At the DFT (r2SCAN) level, Ti$_{5}$O$_{2}$ (C2/c, No. 15) shows a volume of 12.9 Å³ per atom. According to DFT (r2SCAN), BaRh$_{6}$B$_{4}$ (P6/mmm, No. 191) has a bulk modulus of 187 GPa. According to G0W0@r2SCAN (with r2SCAN's spin-orbit coupling added), matlockite-type BaBrF (P4/nmm, No. 129) has a calculated least direct gap by G0W0 with spin-orbit coupling of 7.60 eV and a calculated excess of the least direct gap over the band gap by G0W0 with spin-orbit coupling of 0.00 eV. According to r2SCAN+rVV10, BaSCl (Immm, No. 71) has a magnetic moment of 0.00 μB per atom.